Simulation summary

Task: estimate the r²SCAN+rVV10 with HSE06 band edges result for O on Cl's site in C3H4BN2Cl3 in P-1 (site 2i at 0.26 0.25 0.94).
Answer: zero phonon line (electron capture at charge 0) 4.36 eV, relaxation energy (electron capture at charge 0) 1.98 eV, mean phonon energy (electron capture at charge 0) 67 meV, classical barrier to nonradiative capture (electron capture at charge 0) 0.72 eV, emission peak if radiative (electron capture at charge 0) 2.38 eV and emission width at 300 K (electron capture at charge 0) 0.92 eV

Q: What does r²SCAN with HSE06 band edges give for O vacancy in Li4UO5 in I4/m (site 8h at 0.09 0.71 0) (remark: further charges may be stable)?
A: The transition level above valence band (+2/+1) is 2.10 eV and the transition level below conduction band (+2/+1) is 1.93 eV.

Task: estimate the r²SCAN+rVV10 with HSE06 band edges result for the Tb vacancy (V_Tb) in Cs3Tb2DyS6 in C2/m, No. 12 (under the most favorable growth conditions for the defect) (remark: further charges may be stable).
Answer: formation energy with Fermi level at valence band top (charge -3) 7.66 eV

Q: What does r²SCAN with HSE06 band edges give for the O vacancy (V_O) in BaSb2B2O7 in R32, No. 155 (3b lattice site, (x, y, z) = (0, 0, 0.5), growth limit where this defect forms most easily) (remark: further charges may be stable)?
A: The formation energy with Fermi level at valence band top (charge +2) is -3.36 eV, the formation energy with Fermi level at valence band top (charge +1) is -0.40 eV and the formation energy with Fermi level at valence band top (charge 0) is 2.71 eV.